We ran TM on AgCdInSe3 in Cm (Cm order with 57% unlike pairs) (remark: doubtful: it includes the strain energy of another functional's geometry) and found that its enthalpy of formation is -0.4 eV atom⁻¹.
We ran LDA on Rb2Sc2Sb2S in I4/mmm (remark: doubtful: it includes the strain energy of another functional's geometry) and found that its enthalpy of formation is -1.1 eV atom⁻¹.
We ran r²SCAN-L on Fe6AlSi in P4/mmm and found that its enthalpy of formation is -0.2 eV atom⁻¹.
We ran rev-vdW-DF2 on Bi3SbS3Te3 in Pm and found that its enthalpy of formation is -0.3 eV atom⁻¹.
We ran SevenNet-0 (machine-learned potential) on La2NBi in P4/nmm and found that its enthalpy of formation is -1.3 eV atom⁻¹.
When FeB-type HfSi is calculated with PET-OMat-S (machine-learned potential), the enthalpy of formation is -0.8 eV atom⁻¹. In the lab, HfSi (Pnma) shows a formation enthalpy of -142 kJ/mol (298 K).
When FePtCo14 in Amm2 is calculated with HSE06 (remark: doubtful: it includes the strain energy of another functional's geometry), the enthalpy of formation is -0.2 eV atom⁻¹.
When YScFe2CGe2 in Cm is calculated with r²SCAN, the enthalpy of formation is -0.5 eV atom⁻¹.
When MgZr3Ir2NiGa2 in Amm2 is calculated with PBEsol, the enthalpy of formation is -0.7 eV atom⁻¹.
When Cs2BaClI3 in Immm is calculated with PBEsol, the enthalpy of formation is -1.9 eV atom⁻¹.
We ran PBEsol on YNb2Al4 in I4/mmm and found that its enthalpy of formation is -0.4 eV atom⁻¹.
We ran r²SCAN+rVV10 on TlPtF3 in Pm-3m and found that its enthalpy of formation is -1.3 eV atom⁻¹.
When In5GaN4Sb2 in Pmm2 is calculated with PBEsol, the enthalpy of formation is 0.0 eV atom⁻¹.
We ran r²SCAN on Hf2Ti7C6 in P1 and found that its enthalpy of formation is -0.9 eV atom⁻¹.
When Cs2LiCoI6 in P-3m1 is calculated with r²SCAN, the enthalpy of formation is -1.2 eV atom⁻¹.
When Li7NbO6 in R3 is calculated with rVV10 (remark: doubtful: it includes the strain energy of another functional's geometry), the enthalpy of formation is -2.4 eV atom⁻¹.
When Zr5TaGe4 in P4/m is calculated with PET-OMAD-S (machine-learned potential), the enthalpy of formation is -0.8 eV atom⁻¹.
When Sc2Co9Ga in P4/mmm is calculated with MACE-MPA-0 (machine-learned potential), the enthalpy of formation is -0.1 eV atom⁻¹.
We ran LAK on MgAg2Sn in P4/mmm and found that its enthalpy of formation is 0.0 eV atom⁻¹.
When Cu2HfZr2S8 in C2/m is calculated with PBEsol, the enthalpy of formation is -1.1 eV atom⁻¹.
We ran vdW-DF3-opt1 on Ag2CuSn2 in I4/mmm and found that its enthalpy of formation is 0.1 eV atom⁻¹.
We ran LDA on Sr3Ca3As4N2 in P-62m (remark: doubtful: it includes the strain energy of another functional's geometry) and found that its enthalpy of formation is -1.0 eV atom⁻¹.
When MgMoN2 in P63/mmc is calculated with r²SCAN, the enthalpy of formation is -1.1 eV atom⁻¹.
When TaTiNbMo5 in I4mm is calculated with HSE06, the enthalpy of formation is -0.1 eV atom⁻¹.
We ran LDA on MoSe2 in P21/m (remark: doubtful: it includes the strain energy of another functional's geometry) and found that its enthalpy of formation is -0.6 eV atom⁻¹. Experiment gives MoSe2 (P63/mmc) a formation enthalpy of -234.4 kJ/mol (298 K, fluorine combustion calorimetry).
We ran rev-vdW-DF2 on ordered TiS0.4Se1.6 in C2/m and found that its enthalpy of formation is -1.2 eV atom⁻¹.
We ran N12 on Pt9AlSn2 in P4/mmm and found that its enthalpy of formation is -0.5 eV atom⁻¹.
We ran mBEEF on PtO2 in Pa-3 and found that its enthalpy of formation is -0.5 eV atom⁻¹. Experimentally, PtO2 (phase not stated) has a formation enthalpy of -133.98 kJ/mol (298 K).
When Zr5SSe4Te5 in P3m1 is calculated with N12 (remark: doubtful: it includes the strain energy of another functional's geometry), the enthalpy of formation is -1.1 eV atom⁻¹.
We ran MACE-MPA-0 (machine-learned potential) on Fe5Co6Pb in Immm and found that its enthalpy of formation is 0.1 eV atom⁻¹.
When NaC in I41/acd is calculated with r²SCAN, the enthalpy of formation is 0.0 eV atom⁻¹. When it is measured, the formation enthalpy is 17.16 kJ/mol for Na2C2 (298 K).
We ran PBEsol on Ni6HfGe4 in P-6m2 and found that its enthalpy of formation is -0.5 eV atom⁻¹.